Calculations on an F atom (in F6Mo; bonded to Mo, and to Si of the surface) of reacted MoF6 (split into F5Mo (on Ge) and F (on Si)) on Si0.5Ge0.5(100) with Si–OH and Ge–H on every dimer, alternating sides along the dimer row (adsorbed at an areal density of 0.82/nm²) with PBEsol ΔSCF on r2SCAN+rVV10 geometries (remark: not checked against measurements; one random arrangement of the alloy; other products may be lower) yield a F 1s core-level shift (CLS) from the line of F bound to Mo in gas-phase MoF6 of -2.69 eV.

With HSE06 ΔSCF on r2SCAN+rVV10 geometries, we obtain for an F atom (bonded to 3 Zn of the surface) of reacted MoF6 (split into F5MoO (with O from the slab, on Zn) and F (on Zn)) on bare wurtzite ZnO(10-10) (coverage 0.75 per nm²) (remark: not checked against measurements; other products may be lower) a F 1s core-level shift (CLS) from the line of F bound to Mo in gas-phase MoF6 of -2.96 eV.

With PBEsol ΔSCF on r2SCAN+rVV10 geometries, we obtain for an F atom (bonded to Ti; accepting an H bond from O; one of 3 alike) of intact adsorbed TiF4 on amorphous HfO2 with 6.7 OH per nm² (coverage 0.84 per nm²) (remark: not checked against measurements; one small patch, and a learned potential made the glass; partly dissociated, with a bond stretched by over 18%; a bond of the surface opens) a F 1s core-level shift (CLS) from the line of F bound to Ti in gas-phase TiF4 of -3.38 eV.

Calculations on an F atom (bonded to Al of the surface) of reacted SF4 (split into FS (on Ru), F (on Al) and 2 × F (on Al and Ru)) on clean RuAl(110) slab (adsorbed at an areal density of 1.00/nm²) with r2SCAN ΔSCF on r2SCAN+rVV10 geometries (remark: not checked against measurements; other products may be lower) yield a ΔEB(F 1s) + Φ(adsorbate-free surface), relative to the average over 4 F bonded to S in gaseous SF4 of -5.17 eV, an initial-state part of the F 1s shift (relative to F bonded to S in gaseous SF4, a mean over 4 such atoms, after adding the adsorbate-free surface's work function) of -1.78 eV and a final-state (screening) part of the F 1s shift (relative to F bonded to S in gaseous SF4, a mean over 4 such atoms, after adding the adsorbate-free surface's work function) of -3.39 eV.